DFT results

Compound  Space group  Functional  Result
Fe6ZnO7  R-3, no. 148  r2SCAN+U  largest atomic moment 3.41 μB; magnetisation 0.00 T; lead of parallel spins over the best other order -37 meV per magnetic atom
ZnRh2Cr  Fm-3m, no. 225  PBE  largest atomic moment 2.32 μB; magnetisation 0.00 T; size of the spin polarisation at Fermi level 0.0 %; lead of parallel spins over the best other order -60 meV per magnetic atom